Simulation summary

* η-Hf4Zn2N: r2SCAN+rVV10 formation energy from the elements -0.76 eV per atom
* Ti4CoN2 (Cmcm, orthorhombic): r2SCAN+rVV10 formation energy from the elements -1.34 eV per atom